{"compound": "BaSrScBiO₆", "space_group": "R3", "method": "LAK", "remark": "doubtful", "hole eff. mass (directional harmonic avg.) [m_e]": 2.827}
{"compound": "AlBN₂", "space_group": "P4̄m2", "system": "(110) in-plane biaxial strain of +3%, no out-of-plane cell relaxation", "method": "GLLB-SC", "hole eff. mass (directional harmonic avg.) [m_e]": 0.786}
{"compound": "rock-salt NaF", "space_group": "Fm-3m", "system": "-0.8% biaxial strain in the (001) plane", "method": "TASK", "remark": "doubtful: differences from other cells or methods may come from unequal k-meshes, smearings or other settings", "hole eff. mass (directional harmonic avg.) [m_e]": 5.216}
{"compound": "MgHgZn2S4", "space_group": "I-42m", "method": "DFT (PBEsol)", "hole eff. mass (directional harmonic avg.) [m_e]": 0.390}
{"compound": "C₄H₇I₂NS₂", "space_group": "Cc", "system": "at 2.5 gigapascals", "method": "HISS", "remark": "doubtful", "hole eff. mass (directional harmonic avg.) [m_e]": 2.421}
{"compound": "manganese sulfide", "space_group": "R3̄m", "method": "DFT-LDA", "hole eff. mass (directional harmonic avg.) [m_e]": 0.241, "highest spin moment of any atom [Bohr magnetons]": 4.363, "measured": "MnS (α, Fm-3m): ordered moment = 5 μB (for Mn, 4.2 K)"}
{"compound": "rhombohedral S", "space_group": "R-3", "system": "+0.75% biaxial strain in the (0001) plane", "method": "rev-vdW-DF2", "hole eff. mass (directional harmonic avg.) [m_e]": 2.142, "E(ε) − E(0) [meV atom⁻¹]": 0.073, "mean in-plane stress σ∥ (positive = tensile) [GPa]": 0.281}
{"compound": "InGaP2", "space_group": "P3m1", "system": "+1.5% biaxial strain in the (0001) plane", "method": "r2SCAN meta-GGA", "hole eff. mass (directional harmonic avg.) [m_e]": 0.224, "E(ε) − E(0) [meV atom⁻¹]": 5.073, "mean in-plane stress σ∥ (positive = tensile) [GPa]": 2.370}
{"compound": "C₆H₈S₄", "space_group": "P1", "system": "at 4 gigapascals", "method": "DFT-LDA", "remark": "doubtful", "hole eff. mass (directional harmonic avg.) [m_e]": 2.239}
{"compound": "LiLa₂NbO₆", "space_group": "P2₁/c", "system": "ε = +1% along [001], all other strain components zero", "method": "DFT (PBEsol)", "remark": "doubtful", "hole eff. mass (directional harmonic avg.) [m_e]": 2.347}
{"compound": "LiZn2GaS4", "space_group": "I-42m", "method": "DFT (PBEsol)", "hole eff. mass (directional harmonic avg.) [m_e]": 0.519}
{"compound": "MgLa2ZrO6", "space_group": "R-3", "method": "GAM", "hole eff. mass (directional harmonic avg.) [m_e]": 1.213}